Calculated properties

NiGeSb [Pbca, orthorhombic] by r2SCAN+rVV10 -> magnetization M 0.0 μB/atom
Nb6Cu7 [R-3m] by r2SCAN meta-GGA -> magnetization M 0.2 μB/atom
TaNbW [Fmm2] by r2SCAN+rVV10 -> magnetization M 0.0 μB/atom
Gd7Pt2Te2 [Imm2, orthorhombic] by r2SCAN meta-GGA (remark: the magnetic order is undecided) -> magnetization M 0.0 μB/atom